Calculated properties

Compound	Space group	Case	Functional	Result
vacancy-ordered double perovskite Cs2ZrBr6	-	-	DFT-HSE06	volume 38.4 Å³/atom
cubic ZrRuZnIn	No. 216	-	DFT (LDA)	density of states within about 0.2 eV of the Fermi level 0.843 states/eV per atom; mean Fermi velocity 3.138 10⁵ m/s
tetragonal TaPt	No. 129	ε_biax = -1.5% in the (100) plane	r2SCAN+D3(BJ)	density of states within about 0.2 eV of the Fermi level 0.434 states/eV per atom; mean Fermi velocity 5.943 10⁵ m/s; energy relative to the unstrained cell 6.192 meV/atom; mean in-plane stress, positive in tension -3.872 GPa
ScZr3	P4/mmm	-	PET-OMat-S (machine-learned potential)	elastic constant C44 35.44 GPa; Poisson's ratio (Hill average) 0.349; longitudinal speed of sound in a polycrystal 4.340 km/s; transverse speed of sound in a polycrystal 2.089 km/s; elastic Debye temperature 244.4 K